Computed values

* antiperovskite InCe3N, treated as non-magnetic: GGA-PBE crystallographic density Dx 7.70 g cm⁻³, atomization energy per atom 4.93 eV per atom, electronic DOS g(EF) 3.55 per eV per atom
* HfIrPt (Pnma): r²SCAN crystallographic density Dx 19.10 g cm⁻³, energy above the convex hull of competing phases 74 meV per atom, atomization energy per atom 7.37 eV per atom, electronic DOS g(EF) 0.46 per eV per atom